First-principles data

We ran SCC-DFTB+LJ (tight binding) on C18H10S4 (#2) (under 2 GPa pressure) (remark: doubtful) and found that its orientationally averaged effective hole mass (harmonic average) is 2.733 m_0.
We ran DFT (r2SCAN) on MnCo3Fe2Ni2 (#115) (remark: not the ground state; doubtful) and found that its formation energy per atom is -0.07 eV atom⁻¹.
When MnCo2Pb (#225) (at the lattice parameters of MnCo2Sn) is calculated with rSCAN, the magnetic moment is 1.32 μB/atom.
We ran rVV10 on C4H8N3O4As (#1) (at the lattice parameters of C4H8N3O4P) (remark: doubtful: two programs disagree under rVV10) and found that its orientationally averaged effective hole mass (harmonic average) is 4.983 m_0.